Within RPBE//r2SCAN+rVV10, the ligand transfer F* + SiCl4 → Cl* + SiFCl3, which hands Cl to a top In atom (originally bonded to 6 F; already with 2 Cl in place of as many F) on InF3(01-12) surface (1.17 nm² supercell) (remark: not checked against measurements; a state may be metastable) is found to have a ΔE_rxn (separated reactants → separated products, lowest-energy surface configuration found) of -0.20 eV. Within binary-encounter-Bethe (BEB) theory on G0W0 levels//ωB97X-D3(BJ), gaseous GeH2(C2H4) (name: (ethylene)dihydridogermanium) (remark: not checked against measurements) is found to have an electron-impact total ionization cross section (TICS) at 10 eV of 0.539 Å², an electron-impact total ionization cross section (TICS) at 12 eV of 1.34 Å², an electron-impact total ionization cross section (TICS) at 15 eV of 2.89 Å², an electron-impact total ionization cross section (TICS) at 20 eV of 5.40 Å², an electron-impact total ionization cross section (TICS) at 30 eV of 8.69 Å² and an electron-impact total ionization cross section (TICS) at 50 eV of 10.7 Å². P21/c-phase HfO2 doped with strontium (3.12% of cations), with oxygen vacancies on 1.56% of oxygen sites for charge compensation and on another 3.12% without compensation (cell and ions relaxed to zero stress, single Hf31SrO61 SQS cell) was studied in r2SCAN+rVV10 (remark: not checked against measurements), where its energy relative to the polar o-phase (Pca2_1) equals -23.9 meV per formula unit. A C atom (bonded to 3 H and C; one of 8 alike) of intact adsorbed Zr(OiPr)4 on α-cristobalite SiO2(101) surface with 4.9 single silanol groups per nm² (coverage 0.61 × 10¹⁴ cm⁻²) was studied in r2SCAN ΔSCF on r2SCAN+rVV10 geometries (remark: its lab check passed, but had no case like this; at best metastable, as a reacted form is lower), where its binding energy Eb of the carbon 1s level with respect to the vacuum level of the surface without adsorbates (calibrated to one measured line) equals 290.01 eV. Within PBEsol, the band of the antisymmetric Al-N stretch of NH bonded to three Al (one mode per cell) at the reacting site after the step N-H* + Hf(NEtMe)4 → N-Hf(NEtMe)3* + HNEtMe on AlN(10-10) passivated with one NH2 group on every outermost Al and one H atom on every outermost N (0.9 nm² surface cell) (remark: the product may have lower forms) is found to have a ⟨d⟩ of the stretching bonds of 1.890 Å. The (Sn_{Ge} + H_{i}) complex in zinc-blende Si0.5Ge0.5 (an ordered alloy, charge 0, spin 1/2, about C3v symmetry, nucleus: H with 1 Si at 1.56 Å, part of the defect, 4.41 Å from the atom with the most spin) was studied in HSE06 (remark: this charge is never the stable one; sensitive to the k-mesh; rough, as it's sensitive to the k-mesh), where its isotropic component of the ¹H hyperfine tensor equals 127 MHz and its ¹H anisotropic hyperfine constant b (A∥ = a + 2b) equals 0.10 MHz. Within a mean-field microkinetic model on RPBE//rev-vdW-DF2 (worse than guessing on published processes), thermal-mode ALD of Mo5Si3, step 1 MoF6, step 2 SiH3Cl, on the Si-terminated Mo5Si3(110) growth surface (doses: 10 Pa for 2 s then 100 Pa for 10 s, with 5 s purges) (remark: this model missed its lab check; some by-products' volatility is assumed; saturation is unsure, as dense layers rebuild the surface; no growth of Mo5Si3; that may be false, as this functional puts deposition too far uphill) is found to have a net growth per cycle (GPC) of Mo at 100 °C of 0.00 atoms/nm², a net growth per cycle (GPC) of Si at 100 °C of 0.00 atoms/nm², a net growth per cycle (GPC) of Mo at 200 °C of 0.00 atoms/nm² and a net growth per cycle (GPC) of Si at 200 °C of 0.00 atoms/nm². Within r2SCAN+rVV10, the reaction Ge-Ge + CH3OH → Ge-OCH3 + H-Ge of one molecule with one Ge-Ge bond in non-crystalline GeSe (attack at Ge bearing 1 Se and 3 Ge, leaving Ge bearing 3 Se and 1 Ge at 110°, 110° and 127° to the reacting bond, one 2.55 Å bond chosen for low transition-state energy) (remark: not checked against measurements; a learned potential made the glass; other bonds change too) is found to have a pre-reaction complex (PRC) formation energy from the free gas molecule and the empty glass host of 0.57 eV. Within PBEsol, the band of the antisymmetric C-H stretch of CH3 bonded to N (the higher in wavenumber of 2 such; 3 modes per cell) at the reacting site after the step O-H* + Hf(NMe2)4 → O-Hf(NMe2)3* + HNMe2 on OH/NH-terminated β-Si3N4(0001) (6.0 OH nm⁻², 6.0 NH nm⁻²) (1.5 nm² surface cell) (remark: such values missed their lab check in r2SCAN+rVV10; the product may have lower forms) is found to have a harmonic vibrational frequency (intensity-weighted average) of 3016 1/cm. a single interstitial Ir atom in a-Ta2O5 (q = -1, midgap Fermi level, mean over the most stable site in each supercell) was studied in r2SCAN (remark: not checked against measurements; a learned potential made the glass), where its formation energy in the Ir-rich limit (bulk Ir reference) equals 3.87 eV and its solution energy with a gas-phase Ir atom as reference equals -3.23 eV. Within r2SCAN, the (N_{O} + Na_{Mg}) complex in MgO in Fm-3m, no. 225 (lowest-energy structure taken separately for each charge) (remark: the supercell may bias an open shell's anisotropy; not checked against measurements) is found to have a lowest eigenvalue of the elastic dipole tensor in charge state 0 (positive for lattice expansion) of 5.0 eV, an intermediate eigenvalue of the elastic dipole tensor in charge state 0 (positive for lattice expansion) of 7.6 eV and a highest principal component of the elastic dipole tensor, P_max (charge state 0, positive for expansion of the host) of 11.8 eV. an O vacancy with added H near the interface of Al2O3 on GaN(0001) (4.8 Å into the amorphous Al2O3 from interface 1, the Ga face, (0001), of GaN against Al2O3) was studied in HISS (remark: one site in one model; shallow levels aren't counted; the passivant doesn't stay bonded at the defect; includes a wider rearrangement of the stack), where its preferred charge state in the p-type limit (Fermi level at the GaN VBM) equals 3 e and its stable charge state at the CBM of GaN equals -1 e. an O vacancy near the interface between monoclinic ZrO2(001) and amorphous SiO2, ZrO2 on top (z = 6.2 Å into a-SiO2 (z = 0 at interface 2), bonding neighbors: 2 Si) was studied in TASK (remark: one site in one model; includes a wider rearrangement of the stack; not converged with the cell's size; the same calculation in HSE06 missed its lab check), where its defect level (+2/0) measured from the valence band edge of monoclinic ZrO2 equals 2.49 eV. Within PBEsol ΔSCF on r2SCAN+rVV10 geometries, a surface O atom (bonded to H and Zr, and to Hf of the adsorbate; 0.3 Å above the adsorbate-free surface's top heavy atom) beside intact adsorbed Hf(NEtMe)4 on hydroxylated monoclinic ZrO2(-111), with 4.5 bridging OH per nm² (coverage 0.75 per nm²) (remark: its lab check passed, but had no case like this; at best metastable, as a reacted form is lower; a bond of the surface opens) is found to have a binding energy Eb of the oxygen 1s level with respect to the vacuum level of the surface without adsorbates (calibrated to one measured line) of 536.21 eV and an oxygen 1s core-electron binding energy shift (ΔCEBE) from the same level in the substrate of 1.38 eV. An O atom (bonded to 1 In and 2 Ga; 3.82 Å from the defect) at an O vacancy (charge 0; the missing O was bonded to 1 In and 2 Ga; nearest metals Ga at 1.5 Å, Ga at 1.7 Å, In at 2.3 Å, In at 3.5 Å and In at 3.6 Å) in amorphous In-Ga oxide (In:Ga = 1:1) was studied in r2SCAN (remark: such values missed their lab check; a learned potential made the glass), where its C_Q (e²qQ/h) of ¹⁷O equals 4.28 MHz and its EFG asymmetry parameter η equals 0.28. Within r2SCAN, a Zn atom (bonded to 5 O; 3.41 Å from the defect) at an O vacancy holding one H (charge -1; as H on metal; the missing O was bonded to 2 In and 2 Zn; nearest metals Zn at 1.9 Å, In at 1.9 Å, Zn at 2.1 Å, In at 2.4 Å and Zn at 2.7 Å) in indium zinc oxide (amorphous, 1 In per 3 Zn) (remark: not checked against measurements; a learned potential made the glass; it may ionize in a larger cell; metals trap two of the electrons, and in HSE06 such forms are almost never as stable as charge +1; without the cell's charged background, about 0.2 eV higher per unit of positive charge; with the core hole its sign may differ) is found to have a Zn 1s binding energy shift without final-state effects, relative to the Zn average in the defect-free film of -0.27 eV and a Zn 1s binding energy shift without final-state effects, relative to the same atom in the absence of the defect of -0.06 eV. Within RPBE//rev-vdW-DF2, the fragmentation of surface-bound Ni(CH2CHCH2)2 into Ni(CH2CHCH2) and CH2CHCH2 adsorbates on NiSi(010) (Ni and Si in the terminating layer, unit cell edges b < a < c) is found to have an activation barrier relative to the adsorbed reactant of 0.28 eV and an ETS relative to the gas-phase reactant of -1.41 eV. Within PBE0-D3(BJ)/SMD//B3LYP-D4, the aqueous reaction in which HF breaks the Ge-Ge bond of the Ge model cluster GeH2(GeH3)-GeH3 (plus 6 explicit H2O, etchant conc. 1 M, proceeding directly with no adduct on a path other than the lowest found) (remark: this method missed its lab check; rough, as a constrained structure stands in for a saddle; ωB97M-V's barriers for Ge and SiGe are far above those from measured etch rates) is found to have an activation free energy at 25 °C (largest rise from the reactants or any earlier minimum) of 163.2 kJ mol⁻¹. Within r2SCAN+rVV10 on rescaled r2SCAN geometries, B bound to the Nb vacancy in Nb4N3 in I4/mmm, no. 139 (most stable of the nonequivalent Nb vacancy sites, B neighboring 5 Nb) (remark: not checked against measurements; a site further from the vacancy may bind it more) is found to have a vacancy trapping energy of interstitial boron neglecting zero-point energy (positive when trapping is favorable) of 0.12 eV and an Eb(B–vacancy) for interstitial B (positive = bound, incl. r²SCAN ZPE) of 0.14 eV. Within r2SCAN, a Zn atom (bonded to 4 O; 3.79 Å from the defect) at an O vacancy holding two H (charge +2; as one H on metal and a hydroxyl; the missing O was bonded to 1 In, 1 Ga and 2 Zn; nearest metals Ga at 1.9 Å, Zn at 2.0 Å, In at 2.6 Å, Ga at 3.3 Å and Zn at 3.5 Å) in amorphous In-Ga-Zn oxide (In:Ga:Zn = 1:1:4) (remark: not checked against measurements; a learned potential made the glass; the structure isn't a minimum in HSE06; without the cell's charged background, about 0.2 eV higher per unit of positive charge; with the core hole its sign may differ) is found to have a Zn 1s binding energy shift without final-state effects, relative to the Zn average in the defect-free film of 0.20 eV and a Zn 1s binding energy shift without final-state effects, relative to the same atom in the absence of the defect of -0.02 eV. Within LC-ωPBE-D3(BJ)/SMD//B3LYP-D4 with no outer waters, the aqueous conversion of [Sn(C2O4)(OH)]⁻ (distorted trigonal pyramidal, singlet, ligand bound by 2 carboxyl O) to [Sn(C2O4)(OH)(H2O)]⁻ (seesaw, singlet, ligand bound by 2 carboxyl O) (balanced by liquid water; ligand, in any protonation state: oxalate) (remark: not checked against measurements) is found to have a change in standard Gibbs free energy at 25 °C of 10.6 kJ mol⁻¹. A C atom (bonded to 3 H and C; one of 3 alike) of intact adsorbed tBuOH on adsorbate-free Cu (111) facet (coverage 1.14 × 10¹⁴ cm⁻²) was studied in r2SCAN ΔSCF on r2SCAN+rVV10 geometries (remark: not checked against measurements; the hole is probably overscreened in this small cell), where its core-level C 1s binding-energy shift (relative to C bonded to 3 H and C in gaseous tBuOH, after adding the adsorbate-free surface's work function) equals -0.74 eV and its final-state (screening) part of the C 1s shift (relative to C bonded to 3 H and C in gaseous tBuOH, after adding the adsorbate-free surface's work function) equals -1.96 eV. Al-site vanadium in α-Al2O3 (neutral defect with 2 unpaired electrons, concentration 1 × 10²⁰ cm⁻³) was studied in HSE06 (partly with r2SCAN force constants) + T-matrix and Boltzmann transport (remark: the same calculation in r2SCAN missed its lab check; leaves out scattering by the defect's spin or reorientation), where its average inverse relaxation time for phonon-defect scattering at 2 THz (mass term only) equals 0.063 ns⁻¹, its average inverse relaxation time for phonon-defect scattering at 3 THz (mass term only) equals 0.38 ns⁻¹, its average inverse relaxation time for phonon-defect scattering at 4 THz (mass term only) equals 1.6 ns⁻¹, its average inverse relaxation time for phonon-defect scattering at 6 THz (mass term only) equals 25 ns⁻¹, its average inverse relaxation time for phonon-defect scattering at 8 THz (mass term only) equals 59 ns⁻¹ and its average inverse relaxation time for phonon-defect scattering at 12 THz (mass term only) equals 29 ns⁻¹. Within r2SCAN molecular dynamics, the N primary knock-on atom (PKA) in Si2N2O (sinoite structure, c < b < a, PKA bonded to 3 Si, 200-atom supercell, 0 K, recoil along [-0.36 -1 0.1], 69° from the direction to a bonded neighbor, impact parameter 0.2 Å with the O atom 4.1 Å ahead, single trajectory, PKA energy 17.2 eV) is found to have a displacement of the primary knock-on atom from its lattice site at 2.92 fs of 0.44 Å, a displacement of the primary knock-on atom from its lattice site at 3.66 fs of 0.55 Å, a displacement of the primary knock-on atom from its lattice site at 5.15 fs of 0.76 Å, a displacement of the primary knock-on atom from its lattice site at 8.31 fs of 1.17 Å, a displacement of the primary knock-on atom from its lattice site at 11.83 fs of 1.56 Å and a displacement of the primary knock-on atom from its lattice site at 17.13 fs of 2.03 Å. Within LAK on r2SCAN geometries, an In atom (bonded to 5 O; 3.18 Å from the defect) at interstitial H (charge +1; as a hydroxyl; nearest metals In at 2.6 Å, In at 2.7 Å, In at 2.8 Å, In at 2.9 Å and In at 2.9 Å) in amorphous In2O3 (remark: such values missed their lab check, which had only other elements; a learned potential made the glass) is found to have a ¹¹⁵In NQCC (C_Q) of -312 MHz. amorphous Ru24Ta36N40 (melt-quenched) was studied in PBEsol (remark: not fully relaxed; a learned potential made the glass), where its closest Ru···Ru contact equals 2.42 Å, its minimum Ru–Ta nearest-neighbour separation equals 2.36 Å, its minimum Ru–N nearest-neighbour separation equals 1.95 Å, its closest Ta···Ta contact equals 2.72 Å, its minimum Ta–N nearest-neighbour separation equals 1.88 Å and its closest N···N contact equals 2.42 Å. Within r2SCAN, a (111)-oriented surface of MgAl2O4 in Fd-3m, no. 227 (spinel structure, 18.7 Å slab, relaxed in the 1×1 cell, a corrugated cut whose sides interlock by 0.65 Å, with Mg outermost on one side and O on the other, on the side cut with Mg outermost, for the outermost Mg atom) (remark: may depend on the slab's thickness) is found to have an out-of-plane displacement Δz from the bulk site (positive outward) of 0.24 Å, a magnitude of the lateral shift from the unrelaxed bulk position of 1.33 Å, a QTAIM atomic charge of 1.46 e, a nearest Mg–O separation of 1.877 Å and an atomic moment μat of 0.02 μ_B. Within PBEsol on HSE06 geometries, Au on Si's site next to Sn on Si's site in diamond cubic Si in Fd-3m (charge 0, spin 1/2, about Cs symmetry) is found to have a summed spin population Σρ(Au) of 0.14 electrons, a summed spin population Σρ(Si) of 0.84 electrons and a summed spin population Σρ(Sn) of 0.01 electrons. Within r2SCAN-D4//ωB97X-D3(BJ), the product complex of the gas-phase protolysis Ni(CH2CHCH2)2 + CH3SH → Ni(CH2CHCH2)(CH3S) + CH3CHCH2 (singlet) (remark: not checked against measurements) is found to have an enthalpy relative to the separated reactants at 298 K of -78.5 kJ mol⁻¹. IrCl3 adsorbate on the Si-terminated (011) surface of IrSi (axis setting b < a < c) precovered with 7.6 Cl atoms per nm² (supercell area of 1.57 nm²) was studied in rev-vdW-DF2 (remark: this method missed its lab check on clean surfaces; the layer rearranges into a higher form than its reference, and a lower one may exist; an adsorbed state may be short-lived; a bond is so stretched that an adsorbate may be little more than its pieces; it may split as it lands), where its change in adsorbate binding energy from the clean surface (positive = weakened, negative = strengthened) equals 2.07 eV. Within r2SCAN+rVV10, the band of the rock of CH2 bonded to C and Zn (mixed with the rock of CH3 bonded to C; one mode per cell) at the reacting site before the step ZnEt* → Zn* + Et* (earlier: ZnEt2 dissociates at its bond to Et) on bare (111)-oriented Ir (1.0 nm² surface cell) (remark: noisy force constants) is found to have a weight of the assigned motion in the band of 73 %. a supported Au_5 cluster on bare InP(110) (lowest-energy isomer identified, without surface reaction) was studied in PBEsol (remark: the same calculation in r2SCAN+rVV10 missed its lab check; may include a change of the surface itself; rests on an intact structure that is metastable against reacting with the surface; the program warned about an electronic state; the flat form isn't level), where its binding energy per atom relative to isolated adatoms (positive = bound) equals 0.58 eV and its E_(N−1) + E1 − EN (adsorbed clusters and isolated adatom) equals 0.56 eV.